V_O defect in the interface region of a-Al2O3 on a-SiO2, 4.5 Å into the amorphous SiO2 from interface 2, at a site bonded to 2 Si by r2SCAN (remark: one site in one model; a metastable level in HSE06; the same calculation in HSE06 missed its lab check) → E(+1/0) − EV, with EV of amorphous Al2O3 2.21 eV